Calculations on the lanthanum rhodium telluride La$_{2}$RhTe in R$\bar{3}$m, no. 166 with r2SCAN yield a mean density of states in a window of roughly ±0.2 eV centred on E$_{F}$ of 0.661 states/eV per atom and a mean Fermi speed of 4.049 10⁵ m/s.
With HSE06, we obtain for the Zr-Ag compound ZrAg$_{5}$ in P4/mmm, no. 123 a mean density of states in a window of roughly ±0.2 eV centred on E$_{F}$ of 0.468 states/eV per atom.
Calculations on the Fe-Ni compound FeNi$_{4}$ in Immm, no. 71 (biaxially strained by +3% in the (100) plane, cell otherwise fixed) with AM05 yield a mean density of states in a window of roughly ±0.2 eV centred on E$_{F}$ of 1.288 states/eV per atom, a spin polarisation near the Fermi level of -73.81 % and a maximum spin magnetic moment on a single atom of 2.773 μ_B.
Calculations on Sc$_{3}$Sb$_{2}$Se in Immm, no. 71 (uniaxial strain ∥ [100]: -3.6%) with PBEsol yield a mean density of states in a window of roughly ±0.2 eV centred on E$_{F}$ of 0.366 states/eV per atom, a strain energy of 8.366 meV/atom and a σ (uniaxial, tension positive) of -3.321 GPa.
With SG4, we obtain for La$_{3}$Sb$_{2}$Te in P$\bar{3}$m1, no. 164 (using the Y$_{3}$Sb$_{2}$Te cell parameters) a mean density of states in a window of roughly ±0.2 eV centred on E$_{F}$ of 0.322 states/eV per atom.
With HISS, we obtain for fcc platinum (uniaxial strain ∥ [001]: +3%) a mean density of states in a window of roughly ±0.2 eV centred on E$_{F}$ of 1.256 states/eV per atom, a mean Fermi speed of 5.426 10⁵ m/s, a strain energy of 1.052 meV/atom and a σ (uniaxial, tension positive) of 2.259 GPa.
Calculations on the La-Co-Sn compound La$_{2}$CoSn in R3m, no. 160 with LDA (remark: doubtful: the average over energy may be far from the value at the Fermi level itself, and can even change the other way) yield a mean density of states in a window of roughly ±0.2 eV centred on E$_{F}$ of 0.959 states/eV per atom.
With BEEF-vdW, we obtain for the Mg-Cu-Zn compound MgCuZn$_{2}$ in I4/mmm, no. 139 a mean density of states in a window of roughly ±0.2 eV centred on E$_{F}$ of 0.305 states/eV per atom and a mean Fermi speed of 9.898 10⁵ m/s.
Calculations on Nb4CuGaC2 in P-6m2 with rMS-RPBEl yield a mean density of states in a window of roughly ±0.2 eV centred on E$_{F}$ of 0.411 states/eV per atom.
Calculations on the Ca-Zn-Ga-Al compound CaZnGa$_{2}$Al in I$\bar{4}$m2, no. 119 (-1.5% biaxial strain parallel to (001)) with HISS yield a mean density of states in a window of roughly ±0.2 eV centred on E$_{F}$ of 0.152 states/eV per atom, a strain energy of 4.421 meV/atom and a mean in-plane stress (negative in compression) of -2.554 GPa.
With HSE06, we obtain for CaCdAg4 in F-43m a mean density of states in a window of roughly ±0.2 eV centred on E$_{F}$ of 0.445 states/eV per atom.
Calculations on the lanthanum aluminum silicide La$_{2}$AlSi in Pmc2$_{1}$, no. 26 with vdW-DF3-opt2 yield a mean density of states in a window of roughly ±0.2 eV centred on E$_{F}$ of 0.992 states/eV per atom.